We ran PBEsol on BaCaMnO₄ (barium calcium manganese oxide) (space group Fmm2) (remark: doubtful: it relaxed to a cell whose proportions differ from the given one's by over 8%) and found that its electron effective mass is 0.39 electron masses.